Q: What does DD-RSH-CAM give for a substitutional erbium impurity at the tantalum site (Er_Ta) in B-Ta2O5?
A: The 0–0 transition energy for electron capture starting from charge state -1 is 3.60 eV, the structural relaxation energy after a defect of charge -1 captures an electron is 1.75 eV, the mean phonon energy ħω for electron capture at q = -1 is 50 meV, the lower-bound estimate of the Huang–Rhys parameter S for electron trapping in charge state -1 is 34.8, the classical nonradiative multiphonon (NMP) barrier for electron capture in charge state -1 is 0.49 eV and the luminescence band maximum for radiative capture of an electron by the defect with charge -1 is 1.85 eV.

Task: estimate the ωB97M-V/C-PCM//B3LYP-D4 with no outer waters result for the aqueous equilibrium [Ni(NH3)(H2O)5]²⁺ + NH3 ⇌ [Ni(NH3)2(H2O)4]²⁺ + H2O (remark: the same calculation in ωB97M-V/SMD missed its lab check).
Answer: decadic logarithm of the complexation constant at 25 °C 4.7

Q: What does r2SCAN+rVV10//rev-vdW-DF2 give for the NH–MoSi2(110) adsorption system (tetragonal substrate, molybdenum/silicon surface termination) (remark: the same calculation in rev-vdW-DF2 missed its lab check)?
A: The E_form using NH3 gas and H2 gas as references is -0.95 eV.

Task: estimate the r2SCAN+rVV10 result for an orthorhombic (Pca2_1) Hf0.5Zr0.5O2(111) ferroelectric capacitor with Ru(0001) electrodes at zero bias (6 cation planes thick, ordered alloy, hcp Ru strained to fit the film, abrupt single-domain model, polarization counted from cubic fluorite, polarized from bottom to top, with one O vacancy just under cation plane 2 from the bottom (by its place in the cubic fluorite), on a site that is threefold in the bulk, one per 45 Å², neutral cell) (remark: not checked against measurements; the defect is spread over several sites).
Answer: formation energy of a vacancy with respect to O2 at 0 K, without correction 5.25 eV, Bader electron transfer from the defect to the bottom electrode atoms 0.88 and ΔNe (Bader, defect to top electrode's own atoms) 0.02